With r2SCAN+rVV10, we obtain for intermetallic Sc4CoPd3Bi4 (space group P-43m, #215) a bulk modulus of 98 GPa. With r2SCAN+rVV10, we obtain for ScBrCl (space group P63mc, #186) a bulk modulus of 29 GPa. Calculations on Na2NiBr4 (space group Pbam) with DFT (r2SCAN) yield a bulk modulus of 27 GPa. Calculations on NaAl(CO3)2·10H2O (space group P-1, #2) with r2SCAN+rVV10 yield a bulk modulus of 23 GPa. Calculations on LiAsF6 (space group R-3) with r2SCAN+rVV10 yield a bulk modulus of 29 GPa. Calculations on SnSb3Te (space group R-3m, #166) with r2SCAN+rVV10 yield a bulk modulus of 33 GPa. With DFT (r2SCAN), we obtain for NaTaN2 (space group R-3m) a bulk modulus of 148 GPa. With DFT (r2SCAN), we obtain for NaYMgWO6 (space group P21) a bulk modulus of 141 GPa. With DFT (r2SCAN), we obtain for intermetallic Mn2Pt4ZnGa (space group P4/mmm, #123) a bulk modulus of 188 GPa. With DFT (r2SCAN), we obtain for lithium beryllium phosphide (LiBe4P3) (space group Cm, #8) a bulk modulus of 83 GPa. With DFT (r2SCAN), we obtain for AlRh4FeSc2B2 (space group P4/mbm, #127) a bulk modulus of 212 GPa. With r2SCAN+U+rVV10, we obtain for Mn3Si6O16 (space group P-1, #2) a bulk modulus of 67 GPa. With DFT (r2SCAN), we obtain for Na2BaMgI6 (space group P21) a bulk modulus of 15 GPa. Calculations on RuIr3O8 (space group Immm) with DFT (r2SCAN) yield a bulk modulus of 289 GPa. With DFT (r2SCAN), we obtain for ZnGa2SiAs4 (space group I-42m) a bulk modulus of 75 GPa. Calculations on Mn6MoReN8 (space group F-43m) with DFT (r2SCAN) yield a bulk modulus of 125 GPa.